Ge (Fd-3m), Sb substituting for Ge at an intrinsic stacking fault (ISF) on (111), q = 0, with its own carrier (heavy-doping limit), referenced to the same site in the bulk by HSE06 on r2SCAN geometries (VASP) (remark: not checked against measurements; the cell has little or no gap) -> site energy at 0.4 Å from the fault center (hexagonal stacking) -0.070 eV, site energy at 2.9 Å from the fault center (hexagonal stacking) -0.047 eV
GaAs (F-43m), Ga-site Al at the (111) ESF, q = 0, with respect to the same defect in the bulk by PBEsol on rescaled r2SCAN geometries (VASP) (remark: not checked against measurements) -> segregation energy E_seg (negative if favorable) in locally cubic stacking, 1.2 Å from the fault center on the anion-face side -0.013 eV, segregation energy in a hexagonally stacked layer 2.0 Å from the fault centre towards the cation face -0.002 eV
SiC (P6_3mc), substitutional N on the C site at the (3,1) single Shockley stacking fault on the (0001) plane, 4H, Zhdanov symbol read toward the Si-face, q = +1, referenced to its hexagonal site in bulk on the low-energy side of the polar stacking fault by PBEsol on rescaled r2SCAN geometries (VASP) (remark: not checked against measurements; uncertain by about 0.005 eV from the potential step across the fault) -> segregation energy in a cubic-stacked layer 0.9 Å from the fault centre towards the cation face 0.111 eV, segregation energy E_seg (negative if favorable) in locally cubic stacking, 1.6 Å from the fault center on the anion-face side 0.038 eV, site energy at 4.1 Å from the fault center toward the anion face (hexagonal stacking) 0.001 eV
Si (Fd-3m), Te on Si's site at the extrinsic stacking fault on (111), charge 0, relative to its site in the bulk by r2SCAN (VASP) (remark: not checked against measurements) -> E_site at d = 1.2 Å from the fault center (cubic layer) -0.046 eV, site energy at 2.0 Å from the fault center (hexagonal stacking) 0.054 eV, site energy at 4.3 Å from the fault center (hexagonal stacking) 0.029 eV, E_site at d = 5.1 Å from the fault center (cubic layer) -0.092 eV, E_site at d = 13.8 Å from the fault center (cubic layer) 0.006 eV